compound & symmetry & system & method & result \\
\hline
CsGeBiCl6 & P312 & keeping the CsGeBiBr6 lattice & PBEsol & theoretical VBM–CBM gap 2.88 eV \\
MoPdTe4 & Cm & - & r²SCAN+rVV10 & ΔH_f -0.17 eV per atom \\
YCrNi6 & P4/mmm & - & PBEsol & ΔH_f -0.10 eV per atom \\
In3CuO & P4/mbm & keeping the Sc3CuO lattice & r2SCAN & density of electronic states g(E) within roughly 0.2 eV on either side of the Fermi level 0.290 states/eV per atom \\
Ta3Ru4Zn & R-3m & on the lattice of V3Ru4Zn & HSE06 & density of electronic states g(E) within roughly 0.2 eV on either side of the Fermi level 0.184 states/eV per atom \\
Cd2Hg2Se3Te & R3m & - & r2SCAN & theoretical VBM–CBM gap 0.00 eV \\
Ba2MgSeO6 & Fm-3m & under biaxial strain of -1.2% in the (001) plane & PBEsol & median of the optical transition energies 9.188 eV; E_strained − E_unstrained 2.712 meV per atom; mean in-plane stress (negative in compression) -2.731 GPa \\
Cu2SnS2Te & Imm2 & - & HISS & theoretical direct band gap 1.270 eV \\